[DFT-PBEsol] Ni3Sn2Sb2 in Cm: Sb–neighbour distance averaged over the 5 closest atoms = 2.637 angstrom